First-principles data

Calculations on SnGeSi2O8 (space group P1) with LDA (remark: doubtful: it includes the strain energy of another functional's geometry) yield an energy of mixing from GeSiO4 and SnSiO4 in the P21 structure of 2.328 meV/atom.